DFT results

We ran r2SCAN on the (010) face of TaPt2 (Cmcm, no. 63) and found that its surface energy is 1.9 J/m2.
We ran r²SCAN+rVV10 on the (001) face of molybdenum trioxide-II (P21/m, no. 11) and found that its surface energy is 0.2 J/m2.
We ran r2SCAN on the (110) face of HfVGe (I4/mmm, no. 139) and found that its surface energy is 2.1 J/m2.
When the (100) face of CdZn4Te4Se (Imm2, no. 44) is calculated with r²SCAN+rVV10, the surface energy is 0.4 J/m2.
We ran r²SCAN+rVV10 on the (111) face of UB12 (uranium dodecaboride) (Fm-3m, no. 225) and found that its surface energy is 3.5 J/m2.
When the (2-11) surface of CoIn3Al8Sb12 (P1) is calculated with r²SCAN+rVV10, the surface energy is 0.8 J/m2.
We ran r2SCAN on the (112) face of Hf2Ni2Si3 (Cmcm, no. 63) (no spin) and found that its surface energy is 1.6 J/m2.
When the (103) face of stannite Cu2CdSiTe4 is calculated with r²SCAN+rVV10, the surface energy is 0.5 J/m2.
When the (100) face of Co7Al3 (C2/m, no. 12) is calculated with r2SCAN, the surface energy is 2.4 J/m2.
We ran r2SCAN on the (110) face of HgZn3Se4 (P-43m, no. 215) and found that its surface energy is 0.3 J/m2.
We ran r2SCAN on the (0001) face of Bi2Ta3S6 (P63/mcm, no. 193) and found that its surface energy is 0.4 J/m2.
When the (10-10) face of ScFe6Sn6 (P6/mmm, no. 191) is calculated with r2SCAN, the surface energy is 1.1 J/m2.
When the (011) face of weberite-type Ho3TaO7 is calculated with r2SCAN, the surface energy is 1.0 J/m2.
We ran r²SCAN+rVV10 on the (201) face of Sn3S4 (C2/m, no. 12) and found that its surface energy is 0.2 J/m2.
We ran r²SCAN+rVV10 on the (01-1) face of CrSi8As7S8 (P1, no. 1) and found that its surface energy is 0.2 J/m2.
We ran r2SCAN on the (2-1-12) face of WAlSi (P3212, no. 153) and found that its surface energy is 2.4 J/m2.